| formula | case | method | remark | result |
|---|---|---|---|---|
| amorphous BN (sp²-bonded) containing one interstitial Ga atom | averaged over the lowest-energy site in each cell | r2SCAN+rVV10 on r2SCAN geometries | not checked against measurements; the glass is a bond-switching model; charge or spin leaves the guest in some cells; an electronic state is unsure; a charge between them is left out, as it didn't stay on the guest; inside a band | transition level above valence band (+3/+1) -0.77 eV |
| amorphous In-Zn mixed oxide with a molar In-to-Zn ratio of 1:1 | In atom (bonded to 6 O at 2.12 to 2.28 Å), non-defective cell, melt-quench realization 4 | LAK on r2SCAN geometries | such values missed their lab check, which had only other elements; a learned potential made the glass | quadrupole coupling C_Q of ¹¹⁵In 147 MHz |